- rhombohedral GeSbScTe4 [R3m, rhombohedral], +0.8% (0001) biaxial strain: rev-vdW-DF2 elastic strain energy 0.787 meV atom⁻¹, average in-plane normal stress (+ tensile, − compressive) 0.555 GPa
- Cu2O [Pn-3m], +2.4% biaxial strain in the (110) plane, other dimensions held: DFT (PBE) elastic strain energy 9.874 meV atom⁻¹, average in-plane normal stress (+ tensile, − compressive) 4.947 GPa
- fluorite-type cobalt disilicide [Fm-3m, cubic], uniaxial strain ∥ [110]: +3%, transverse dimensions constant: MACE-MPA-0 (machine-learned potential) elastic strain energy 11.00 meV atom⁻¹, σ (uniaxial, tension positive) 8.607 GPa
- monoclinic N3Sc2Y [C2/m, monoclinic], +2% (100) biaxial strain: PET-OMat-S+D3(BJ) (machine-learned potential) elastic strain energy 12.47 meV atom⁻¹, average in-plane normal stress (+ tensile, − compressive) 7.900 GPa
- Mg2PdAg [P4/mmm], +3.6% biaxial strain in the (110) plane: PET-OMat-S (machine-learned potential) elastic strain energy 15.78 meV atom⁻¹, average in-plane normal stress (+ tensile, − compressive) 3.739 GPa
- beta-silver bismuth diselenide, uniaxial strain ∥ [11-20]: +3.6%, transverse dimensions constant: DFT (PBEsol) elastic strain energy 9.364 meV atom⁻¹, σ (uniaxial, tension positive) 3.380 GPa
- hexagonal AlHf4N3 [P6_3/mmc, hexagonal], +1% (0001) biaxial strain: PET-MAD-S 1.6 (machine-learned potential) elastic strain energy 2.640 meV atom⁻¹, average in-plane normal stress (+ tensile, − compressive) 3.120 GPa
- trigonal CSi3Sn2 [P3m1, trigonal], +3% (0001) biaxial strain: r2SCAN meta-GGA elastic strain energy 20.68 meV atom⁻¹, average in-plane normal stress (+ tensile, − compressive) 5.041 GPa
- trigonal CGe4Sn3 [P3m1, trigonal], (10-10) plane strained biaxially by -2.25%, remaining dimensions unchanged: SevenNet-0 (machine-learned potential) elastic strain energy 10.70 meV atom⁻¹, average in-plane normal stress (+ tensile, − compressive) -3.389 GPa
- rhombohedral CdO6Sn2Zn [R3, rhombohedral], +1% (0001) biaxial strain: SevenNet-0 (machine-learned potential) elastic strain energy 2.164 meV atom⁻¹, average in-plane normal stress (+ tensile, − compressive) 2.721 GPa
- hexagonal GeSi [P-6m2, hexagonal], -1% (10-10) biaxial strain: DFT-LDA elastic strain energy 2.664 meV atom⁻¹, average in-plane normal stress (+ tensile, − compressive) -2.109 GPa
- monoclinic As2In4NP [Cm, monoclinic], +1% (001) biaxial strain: PET-MAD-S 1.6 (machine-learned potential) elastic strain energy 1.591 meV atom⁻¹, average in-plane normal stress (+ tensile, − compressive) 1.036 GPa
- rock-salt lithium hydride, uniaxial strain ε = -1.5% along [110]: DFT (PBE) elastic strain energy 0.724 meV atom⁻¹, σ (uniaxial, tension positive) -1.498 GPa
- monoclinic InN6Sc2Y3 [Cm, monoclinic], -0.75% (010) biaxial strain: PET-OMat-S (machine-learned potential) elastic strain energy 1.758 meV atom⁻¹, average in-plane normal stress (+ tensile, − compressive) -2.768 GPa
- orthorhombic GePd3Pt3Si2 [Amm2, orthorhombic], (001) plane strained biaxially by +2.4%, remaining dimensions unchanged: PET-OMat-S (machine-learned potential) elastic strain energy 17.67 meV atom⁻¹, average in-plane normal stress (+ tensile, − compressive) 7.080 GPa
- orthorhombic Ge7Si [Pmm2, orthorhombic], +1.5% (100) biaxial strain: DFT (PBE) elastic strain energy 4.645 meV atom⁻¹, average in-plane normal stress (+ tensile, − compressive) 2.039 GPa
- tetragonal NaAuF4 (sodium tetrafluoroaurate(III)) [I4/mcm, tetragonal], -1% (110) biaxial strain: DFT (PBE) elastic strain energy 0.672 meV atom⁻¹, average in-plane normal stress (+ tensile, − compressive) -0.664 GPa
- trigonal InN2Sc [P3m1, trigonal], +3.6% (0001) biaxial strain: DFT (PBE) elastic strain energy 22.00 meV atom⁻¹, average in-plane normal stress (+ tensile, − compressive) 5.670 GPa
- tetragonal InTi [P4/mmm, tetragonal], uniaxial strain ε = +1.5% along [100]: SevenNet-0 (machine-learned potential) elastic strain energy 0.243 meV atom⁻¹, σ (uniaxial, tension positive) 0.267 GPa
- 2H-carborundum [P6_3mc, hexagonal], sheared by +3.38% between the [0001] and [1-100] axes: SCAN elastic strain energy 6.100 meV atom⁻¹, σ_shear 5.575 GPa
- monoclinic AsNb4P3 [C2, monoclinic], (010) plane strained biaxially by +2.25%, remaining dimensions unchanged: DFT (PBEsol) elastic strain energy 22.97 meV atom⁻¹, average in-plane normal stress (+ tensile, − compressive) 10.08 GPa
- Al4P3As [P-4m2], +2.25% biaxial strain in the (001) plane: PET-OMat-S+D3(BJ) (machine-learned potential) elastic strain energy 7.665 meV atom⁻¹, average in-plane normal stress (+ tensile, − compressive) 2.586 GPa
- RuCo11 [Pmm2], -3% biaxial strain in the (001) plane, other dimensions held: MACE-MPA-0 (machine-learned potential) elastic strain energy 34.87 meV atom⁻¹, average in-plane normal stress (+ tensile, − compressive) -18.48 GPa
- monoclinic Se5Te [C2, monoclinic], +3% (010) biaxial strain: PBE+D3(BJ) elastic strain energy 9.614 meV atom⁻¹, average in-plane normal stress (+ tensile, − compressive) 1.960 GPa